{"formula": "TiNiCo2", "sg": "P4/mmm", "xc": "SevenNet-l3i5 (machine-learned potential)", "remark": "doubtful: it relaxed to a cell whose proportions differ from the given one's by over 8%", "lowest optical phonon at the zone centre (negative if imaginary) [cm⁻¹]": 117.7}
{"formula": "YAlSi2", "sg": "P-3m1", "xc": "r2SCAN", "formation energy [eV per atom]": -0.5}
{"formula": "RbTe", "sg": "P-62m", "case": "at 0.5 GPa", "xc": "HSE06", "lattice constant a [Å]": 9.945, "lattice constant c [Å]": 6.526, "density [g/cm³]": 3.797, "mean distance to the nearest neighbour [Å]": 3.237, "shortest distance from Rb to its first shell of neighbours [Å]": 3.660, "longest distance from Rb to its first shell of neighbours [Å]": 3.751}
{"formula": "TaCr3S8", "sg": "R-3m", "case": "magnetic ordering: UUD", "xc": "LDA", "density of states within about 0.4 eV of the Fermi level [states/eV per atom]": 0.657, "spin polarisation near the Fermi level [%]": 19.01, "largest spin moment on one atom [μB]": 1.929, "energy relative to the parallel start [meV per Cr atom]": 29.25}
{"formula": "CsSnBiBr6", "sg": "P-31m", "xc": "r2SCAN", "energy relative to the P312 order [meV/atom]": 62.01}
{"formula": "C6H6N4O2", "sg": "P-1", "case": "biaxially strained by +2% in the (100) plane, cell otherwise fixed", "xc": "HSE06+D3(BJ)", "theoretical smallest direct gap [eV]": 4.016}
{"formula": "Zr3AlC", "sg": "Pm-3m", "xc": "PBEsol", "Poisson's ratio (Hill average)": 0.249, "longitudinal speed of sound in a polycrystal [km/s]": 6.738, "transverse speed of sound in a polycrystal [km/s]": 3.893, "elastic Debye temperature [K]": 491.4}
{"formula": "Cu2SiTe3", "sg": "Imm2", "xc": "PBEsol", "theoretical band gap [eV]": 0.0}
{"formula": "In7GaP2As6", "sg": "Pmm2", "xc": "r2SCAN", "volume [Å³ per atom]": 27}
{"formula": "ReWZr2S8", "sg": "P3m1", "xc": "GFN1-xTB (tight binding)", "remark": "doubtful: it relaxed to a cell whose proportions differ from the given one's by over 8%", "density of states within about 0.4 eV of the Fermi level [states/eV per atom]": 0.463}
{"formula": "Ti2RhAl3", "sg": "Cmmm", "xc": "MACE-MPA-0 (machine-learned potential)", "formation energy [eV per atom]": -0.6}
{"formula": "Sr2ZrBiO6", "sg": "P21/c", "xc": "TASK", "density of states within about 0.4 eV of the Fermi level [states/eV per atom]": 0.201}
{"formula": "iridium disulfide (IrS2)", "sg": "P42/mnm", "xc": "r2SCAN", "density of states within about 0.2 eV of the Fermi level [states/eV per atom]": 0.843}
{"formula": "Mg2CrTaN4", "sg": "P2/m", "case": "-1.5% uniaxial strain along [100]", "xc": "HSE06", "theoretical band gap [eV]": 1.6}
{"formula": "BaSrZr2O6", "sg": "P4/mmm", "xc": "PET-OMAD-S (machine-learned potential)", "volume [Å³ per atom]": 14}
{"formula": "Pt16ZrBi", "sg": "C2/m", "xc": "PBEsol", "formation energy [eV per atom]": -0.2}